Crystal & Space group & Theory & Result \\
\hline
tetragonal TiMo$_{2}$Ru & I4/mmm & PET-MAD-S 1.6 (machine-learned potential) & average volume per atom 15 Å3/atom \\
MnNi5 & Cmmm & hybrid DFT (HSE06) & longitudinal sound speed in the polycrystalline material 5.296 km/s; transverse elastic wave velocity in the polycrystal 2.927 km/s; Θ$_{D}$ (elastic) 429.3 K \\